Simulation summary

Crystal; Space group; Theory; Remark; Highest zone-center phonon [cm⁻¹]
Fe3Co3Pt2Ni2; Pm; EAM (force field); "doubtful: it relaxed to a cell whose proportions differ from the given one's by over 8%; without LO-TO splitting"; 318
NbMn2O6; C2/m; rVV10; without LO-TO splitting; 611
sodium selenate; Cmcm; DFT-PBEsol; without LO-TO splitting; 893
Hf3Ta2Co2; C2/m; SevenNet-0 (machine-learned potential); without LO-TO splitting; 184
Ba2WGaO6; Fm-3m; PET-MAD-S 1.6 (machine-learned potential); without LO-TO splitting; 723
Zr2MnIr2ZnAl2; Fmm2; MACE-MPA-0 (machine-learned potential); without LO-TO splitting; 302
ordered Zn0.5Cd0.5S0.5Se0.25Te0.25; Amm2; Stillinger-Weber (force field); without LO-TO splitting; 420
MnIn2Al6; P-62c; SevenNet-l3i5 (machine-learned potential); without LO-TO splitting; 306
YCrPd6; P4/mmm; PET-OMat-S (machine-learned potential); "not the ground state; without LO-TO splitting"; 201
ZnZrPd2; P63/mmc; DFT-PBEsol; without LO-TO splitting; 225
Fe6CN2; P-31m; SevenNet-0 (machine-learned potential); without LO-TO splitting; 513
NpCuTe2; P21/c; PET-OMat-S (machine-learned potential); "doubtful: it relaxed to a cell whose proportions differ from the given one's by over 8%; without LO-TO splitting"; 156
SrRhO3; P63/mmc; DFT-HSE06; without LO-TO splitting; 684
In4Al3P6As; R3m; PET-OMat-S (machine-learned potential); without LO-TO splitting; 433
Ti3Ni4; I4/mmm; EAM (force field); "doubtful: it relaxed to a cell whose proportions differ from the given one's by over 8%; without LO-TO splitting"; 284
MgHg5S3Te3; P3m1; MACE-MPA-0 (machine-learned potential); without LO-TO splitting; 306
tetragonal thallium monoselenide; -; MACE-MPA-0 (machine-learned potential); without LO-TO splitting; 184
Ta8Mo; I4/mmm; DFT-r2SCAN; without LO-TO splitting; 186
TiTa2NiSi4; Pmm2; PET-OMat-S (machine-learned potential); without LO-TO splitting; 413
ordered LaPd2Sn1.5Si0.5; P-4m2; DFT-PBEsol; without LO-TO splitting; 249
ordered Cs0.5Rb0.5CuH2; F-43m; PET-OMat-S (machine-learned potential); without LO-TO splitting; 1464
HfSnS2Se2; Cm; rVV10; without LO-TO splitting; 302
NaHgTe; C2/m; DFT-r2SCAN; without LO-TO splitting; 193
UCo5Si3; P4/mmm; PET-OMat-S (machine-learned potential); without LO-TO splitting; 427
BTl3Al3Sb7; R3m; SevenNet-l3i5 (machine-learned potential); without LO-TO splitting; 462
LaZnGa2Al4; P4/mmm; MACE-MPA-0 (machine-learned potential); without LO-TO splitting; 306
TiTa4Mo; F-43m; vdW-DF2; without LO-TO splitting; 262
InCuSc2O4; P-6m2; DFT-PBEsol; without LO-TO splitting; 712
ordered Cs1.5K0.5AgSb; Pm; DFT-PBEsol; without LO-TO splitting; 194
Ti3MoSe6; R-3; SevenNet-l3i5 (machine-learned potential); without LO-TO splitting; 263
SrAg2S2; I41/amd; SevenNet-0 (machine-learned potential); without LO-TO splitting; 311
VNi8; I4/mmm; PET-OMat-S (machine-learned potential); without LO-TO splitting; 277